ZrO2:(Gd,Nb) in the polar Pca2₁ phase, on 12.5% and 12.5% of cation sites respectively, stress-free, Zr24Gd4Nb4O64 SQS supercell, one configuration by r2SCAN+rVV10 -> mean net Bader charge of Gd 2.21 e, mean net Bader charge of Zr 2.69 e, mean net Bader charge of Nb 2.87 e, mean net Bader charge of O -1.32 e
amorphous indium gallium zinc oxide with an atomic ratio of In:Ga:Zn = 1:4:1, O atom (bonded to 3 Ga; 2.96 Å from the defect) at an O vacancy (charge 0; the missing O was bonded to 1 In and 2 Ga; nearest metals Ga at 1.3 Å, Ga at 1.6 Å, In at 2.2 Å, In at 3.4 Å and Ga at 3.4 Å) by HSE06 on r2SCAN geometries (remark: such values missed their lab check; a learned potential made the glass) -> ¹⁷O quadrupolar coupling constant C_Q 6.19 MHz
cation-deficient wurtzite GaN with 6.25% of cation sites vacant to compensate Si on 18.8% of cation sites, stress-free, Ga36Si9N48 SQS supercell, one configuration by hybrid DFT (HSE06) (remark: not checked against measurements) -> stiffened longitudinal acoustic velocity along c 8.34 km/s
wurtzite GaN in P63mc, interstitial Ti, charge +3, spin 1/2, about Cs symmetry, nucleus: Ga with 4 N at 1.84 to 2.04 Å and 1 Ti at 2.51 Å, 2.51 Å from the atom with the most spin, mean of 2 alike by PBEsol on HSE06 geometries (remark: the isotropic part lacks core polarization) -> Fermi contact term for ⁶⁹Ga -4.37 MHz, Ga-69 dipolar hyperfine constant A_dip (A∥ = A_iso + 2A_dip) 1.58 MHz
thermal atomic layer deposition of Rh on Rh(111) from RhF6 and Si2H6, with RhF6 dosed first, doses: 10 Pa for 2 s then 100 Pa for 10 s, with 5 s purges by a mean-field microkinetic model on r2SCAN+rVV10//rev-vdW-DF2 (worse than guessing on published processes) (remark: this model missed its lab check; some by-products' volatility is assumed; saturation is unsure, as dense layers rebuild the surface; the slab's lower magnetic state isn't used; self-limited growth; the outcome rests on a by-product's vapour pressure, which is very unsure) -> net Rh gain per ALD cycle at a substrate temperature of 200 °C 6.2 atoms/nm²
gas-phase reaction Nb(NtBu)(OtBu)3 → Nb(NtBu)(OtBu)2 + OtBu by ωB97M(2)//PBE0-D3(BJ) (remark: not checked against measurements) -> bond dissociation enthalpy, ΔH_298 462.0 kJ mol⁻¹
Zr4Al3 in P6/mmm, no. 191, single Zr self-diffusion hop by the vacancy mechanism, Zr(2e) → equivalent Zr(2e), d = 2.8 Å, jump vector (0, 0, -0.52) in units of a, b, c by RPBE + a wind-force scattering model (remark: the same calculation in r2SCAN missed its lab check; the scattering model may not suit this case; not relaxed in its magnetic state; its sign is often wrong in transition metals) -> K (= Z*w·ρ, j ∥ jump direction, negative along the electron flow) -140 micro-ohm cm
gas-phase conversion of Rh(acac)(cod) to RhH(SiH3)(acac)(cod) via oxidative addition of SiH4, acac: acetylacetonate, cod: 1,5-cyclooctadiene by ωB97M-V//ωB97X-D3(BJ) -> κ_Eck at 100 °C for the highest-lying TS 1, κ_Eck at 200 °C for the highest-lying TS 1, κ_Eck at 300 °C for the highest-lying TS 1, κ_Eck at 400 °C for the highest-lying TS 1
Si0.5Ge0.5(100)-(2×1) at 1 ML H coverage (one H on each dimer atom), band of the torsion of CH3 bonded to N (mixed with the skeletal bend at Hf bonded to three N and Si; motion of the slab's own bonds; 4 modes per cell) at the reacting site after the step Si-H* + Hf(NMe2)4 → Si-Hf(NMe2)3* + HNMe2, 1.2 nm² surface cell by r2SCAN+rVV10 (remark: not checked against measurements; this method's intensities are noisy on Si and Ge, and weak ones by twofold or more; one random arrangement of the alloy; the product may have lower forms) -> surface-normal component of the infrared intensity per cell 13 km/mol
(001)-oriented polar orthorhombic Hf0.5Zr0.5O2 (space group Pca2_1) between short-circuited (110)-oriented molybdenum electrodes, abrupt-interface single-domain slab with 8 cation planes, ordered cation arrangement, film lattice imposed in plane on bcc Mo, zero of polarization at cubic fluorite, 1/2 N inserted at the top interface per topmost cation, P toward the bottom electrode by r2SCAN+rVV10 (remark: not checked against measurements) -> out-of-plane polarization at the film center normalized to the bulk value 101 %
isolated neutral In–Hf atom pair, lowest-lying state found, unrestricted orbitals by scalar-relativistic ωB97M-V (remark: unlike r2SCAN's) -> N↑ − N↓ at 1 Å separation 3, N↑ − N↓ at 1.6 Å separation 1
gaseous BaI2⁻, doublet, anion of: barium diiodide by ωB97X-D3(BJ) -> Ba–I distance (center to ligand) 3.114 angstrom, bond angle ∠(I–Ba–I) 120 °